formula & case & method & energy relative to the P63/m structure [meV/atom] \\
\hline
beta-Si₃N₄ & initial structure: P63 & PBE & -0.02 \\